Computed values

Q: What does r2SCAN+rVV10 give for a single Mo adatom at a close-packed step on Mo(110) with Bi in every other edge site (remark: this method missed its lab check on barriers; the adatom is metastable, as it's lower once it enters or rearranges the surface; the slab's magnetism may be an artefact; the added element's arrangement is assumed)?
A: The upper-terrace diffusion barrier (hopping) is 0.574 eV, the diffusion barrier for hopping along the lower step edge is 0.762 eV, the E_hop for descent over the step (from the upper edge) is 2.061 eV, the Schwoebel barrier for hopping over the step edge (descent saddle less terrace saddle) is 2.529 eV, the push-out barrier for step descent, from the upper edge is 0.416 eV and the Ehrlich–Schwoebel barrier for exchange (step-descent saddle energy minus terrace saddle energy) is 0.885 eV.

Q: What does r2SCAN on HSE06 geometries give for Li on Zn's site in InGaZnO4 [P2/m] (Ga and Zn ordered in rows, charge +1, spin 1, about C1 symmetry, nucleus: O with 1 Li at 1.95 Å and 3 In at 2.14 to 2.16 Å, 2.83 Å from the atom with the most spin)?
A: The quadrupolar coupling constant χ of oxygen-17 is 1.61 MHz and the site spin magnetisation (Voronoi-cell integration) is 0.114 electrons.